First-principles data

At the r2SCAN+U level, MnAsO4 (Cmmm, no. 65) shows a band gap pressure coefficient of -34.9 meV/GPa, a calculated derivative of the band gap with respect to ln V of 4.91 eV, a calculated a_V (lowest direct gap) of 4.31 eV, a volume scaling exponent of the magnetic moment of 0.18 and a bulk modulus of 140 GPa.

According to r2SCAN+U, the silver cobalt oxide AgCoO2 (P63/mmc, no. 194) has a band gap pressure coefficient of 1.1 meV/GPa, a calculated derivative of the band gap with respect to ln V of -0.20 eV, a calculated a_V (lowest direct gap) of -0.86 eV and a bulk modulus of 185 GPa.

At the r2SCAN+rVV10 level, C12H12BiI3N2 (P-1, no. 2) shows a band gap pressure coefficient of -314 meV/GPa, a calculated derivative of the band gap with respect to ln V of 2.63 eV, a calculated a_V (lowest direct gap) of 2.63 eV and a bulk modulus of 8.4 GPa.

At the r2SCAN+rVV10 level, C2H5LiS (P21/c) shows a band gap pressure coefficient of 27.5 meV/GPa, a calculated derivative of the band gap with respect to ln V of -0.28 eV, a calculated a_V (lowest direct gap) of -1.60 eV and a bulk modulus of 10.1 GPa.